Computed values

According to HSE06 on r2SCAN geometries, an In atom (bonded to 6 O; to 5 O without the defect; 3.92 Å from the defect) at an O vacancy holding one H (charge -1; as H on metal; the missing O was bonded to 4 In; nearest metals In at 1.6 Å, In at 2.0 Å, In at 2.3 Å, In at 2.7 Å and In at 3.8 Å) in amorphous In-Ga-Zn oxide (In:Ga:Zn = 4:1:1) (remark: such values missed their lab check, which had only other elements; a learned potential made the glass; it may ionize in a larger cell; metals trap two of the electrons, and in HSE06 such forms are almost never as stable as charge +1) has a ¹¹⁵In NMR quadrupolar coupling parameter C_Q of -236 MHz.